Simulation summary

| crystal | space group | method | remark | largest atomic moment [μB] | magnetisation [T] | lead of parallel spins over the best other order [meV per magnetic atom] |
|---|---|---|---|---|---|---|
| monoclinic K3CoF6 (tripotassium hexafluorocobaltate) | P2_1/c | r2SCAN+U | the magnetic order is undecided | 3.16 | 0.00 | 0.0 |